Computed values

Task: estimate the r²SCAN result for a Zn atom (bonded to 4 O; 3.52 Å from the defect) at interstitial H (charge -1; as H on metal; nearest metals Ga at 1.6 Å, In at 2.2 Å, Zn at 3.5 Å, Zn at 3.8 Å and In at 4.0 Å) in InGaZnO₄ (amorphous, low density, 4.75 g/cm³) (remark: not checked against measurements; a learned potential made the glass; usually not the lowest form at this charge; without the cell's charged background, about 0.2 eV higher per unit of positive charge; with the core hole its sign may differ).
Answer: Zn 1s binding energy shift in the initial-state approximation, relative to the Zn mean in the pristine film 0.15 eV and initial-state Zn 1s core-level shift (CLS) from the same atom's binding energy in the pristine structure -0.11 eV